compound; space group; experimental value; theory; G [GPa]; Young's modulus (Y) [GPa]
Mn2RuPt; I4/mmm; -; DFT-r2SCAN; 117; 289
Ga2VO4(PO4); C2; -; r²SCAN+U; 18.8; 36.8
MoO3; P-1; -; r²SCAN+rVV10; 38; 94
Tl2HgSiTe4; C222; -; r²SCAN+rVV10; 13; 34
Th7Ir3; P6_3mc; -; DFT-r2SCAN; 27; 73
matlockite-type SrBrF; P4/nmm; -; r²SCAN+rVV10; 26; 65
rocksalt RbCl; -; shear modulus 7.73 GPa (rock salt, 300 K, Hill average from single-crystal stiffnesses, ultrasonic pulse), Young's modulus 19 GPa (polycrystal, 298 K); r²SCAN+rVV10; 9; 23
TlReCl6; F-43m; -; DFT-r2SCAN; 4; 10